Simulation summary

| Formula | Space group | System | Functional | Remark | Result |
|---|---|---|---|---|---|
| CdHg4SeTe4 | R3m | +4.5% biaxial strain in the (11-20) plane | SevenNet-l3i5 (machine-learned potential) | - | energy relative to the unstrained cell 25.17 meV/atom; mean in-plane stress, positive in tension 2.458 GPa |
| AlIn₅ | C2/m, no. 12 | - | HSE06 hybrid DFT | doubtful: it relaxed to a cell whose proportions differ from the given one's by over 8% | volume 25 Å³/atom |
| Ga₄MgO₁₀Pb₃ | P1, no. 1 | - | GW (G₀W₀@r²SCAN) | - | calculated smallest direct gap 4.370 eV |
| AgCaCuSi₂ | I4̄m2, no. 119 | - | DFT (PBEsol) | - | lowest optical phonon at the zone centre (negative if imaginary) 106.0 cm⁻¹; resistivity from phonons at 300 K (in the basal plane) 9.699 μΩ cm; resistivity from phonons at 300 K (along c) 6.499 μΩ cm; electron-phonon coupling constant λ 0.225; electrons' mean free path at 300 K 17.25 nm |